Computed values

[HSEsol] ordered Mg₀.₅Zn₀.₅Se (Pmc2₁, No. 26), (0 1 0)-oriented surface, 14.2 Å thin film: E_vac − E_VBM = 6.51 eV
[PBEsol+DMFT] ilmenite-type MgGeO₃, point defect Co_Mg, dopant: Co, 12.5%: maximum PM-phase persistent d-shell moment = 2.876 μB, max. instantaneous d moment = 2.899 μB
[HSE06 hybrid DFT] Fe₂K₆O₅ (Cm, No. 8), neutral point defect Vac_O (site 3 of 3), calculated in a cell of 26 atoms: calculated maximum bandgap in the neighbourhood of the Fermi energy = 1.122 eV, calculated energy of the lowest unoccupied state relative to the highest occupied state = 0.904 eV, total magnetization of the cell = 0.000 μB, largest on-site spin moment = 3.401 μB
[AM05] ZnPt₆Ti (P4/mmm, No. 123): density of states within about 0.4 eV of the Fermi energy = 0.589 states/eV per atom
[TASK] wolframite-type MoMgO₄ (P2/c, No. 13), point defect Sc_Mg, 1-in-4 replacement: total magnetization of the cell = 0.999 μB, largest on-site spin moment = 0.528 μB
[HSE06 hybrid DFT] NbCrGaC (P63mc), (11-20) surface, 7.5 Å film (remark: doubtful: it includes the strain energy of another functional's geometry): γ_surf = 1.69 J m-2
[WC] Nd2Cu2Cd (Cmmm): net spin moment = 1.56 μB/atom
[DFT (PBEsol)] AgAu₃ (I4/mmm, No. 139), point defect In_Au (site 1 of 2), 1-in-24 replacement: density of states within about 0.4 eV of the Fermi energy = 0.289 states/eV per atom
[revTPSS] La2Pt4GaAl3 (P-4m2), neutral H interstitial, 40-atom cell, from the pure elements (remark: doubtful: it includes the strain energy of another functional's geometry): defect formation energy = 0.02 eV
[PBEsol+D3] BaCa4Te5 (C2/m), (100) surface, 13.1 Å film: EA = 3.29 eV
[rVV10] ordered SnS₁.₅Te₀.₅ (Pm, No. 6), point defect Bi_Sn (site 2 of 4), 1-in-8 replacement: substitution energy = 0.58 eV
[SCAN+rVV10] LiNbO2 (P63/mmc), Cd substituting for Nb, 1 in 8 (remark: doubtful: the moment doesn't fit the electron count, so bands are partly filled on this k-mesh): calculated maximum bandgap in the neighbourhood of the Fermi energy = 0.557 eV, calculated energy of the lowest unoccupied state relative to the highest occupied state = 0.000 eV
[DFT (PBEsol)] V3Ru (Cmcm), (001) surface, 6.3 Å film: density of states within about 0.2 eV of the Fermi energy = 1.284 states/eV per atom
[HSE06 hybrid DFT] Pd₂Co₄Fe₂Mn (P3m1, No. 156), point defect Ni_Pd (site 2 of 2), dopant: Ni, 25%: density of states within about 0.4 eV of the Fermi energy = 0.353 states/eV per atom, spin polarization near the Fermi level = -36.72 %, total magnetization of the cell = 38.98 μB, largest on-site spin moment = 3.969 μB
[r2SCAN meta-GGA] ordered InSn₀.₅Ge₀.₅Te₂ (P2/m, No. 10), point defect Bi_Te (next to 2 Ge, 3 In and 1 Sn), dopant: Bi, 4.17%: a = 7.590 Å, lattice parameter b = 4.382 Å, cell parameter along the c axis = 7.602 Å, average distance from the dopant site to its 6 nearest neighbors = 3.094 Å, volume change per atom = -0.052 %
[PET-MAD-S 1.6 (machine-learned potential)] Pd₃Ag₅ (C2/m, No. 12): transverse elastic wave velocity in the polycrystal = 1.852 km/s, Debye temperature (elastic) = 243.9 K